Crystal & Theory & Energy from the start [eV] \\
\hline
Si: silicon with 3 Si and 1 H added, in charge state +1, structure bc4135 & PBEsol & 1.28 \\